Calculations on interstitial H at the asymmetric 52.2° grain boundary (3 -4 0)/(2 -11 10) (Σ75) in bcc Mo (site ranked 148 of 210 from the most stable by a learned potential, 0.67 solute atoms per nm²) with r2SCAN yield a shortest H-Mo distance of 1.82 Å, a Bader charge of the H solute of -0.55 e and a Voronoi volume of the H solute of 9.2 Å³.